Computed values

| Crystal | Symmetry | Method | Remark | Mean distance from the Mn site to its 4 nearest neighbours [Å] |
|---|---|---|---|---|
| K2Mn2STeSe | Cm, #8 | GGA-PBEsol | - | 2.577 |
| RbMnSe2 | C2/c, #15 | GGA-PBEsol | - | 2.329 |
| manganese molybdate (MnMoO4) | C2/c, #15 | rVV10 | not the ground state | 2.077 |
| Ba3SrMn2O6 | C2, #5 | r²SCAN | - | 1.974 |
| MgMn2Zn3S2Se4 | Cm | r²SCAN | - | 2.504 |
| Mn6S4SeTe | Cm, #8 | r²SCAN | not the ground state | 2.520 |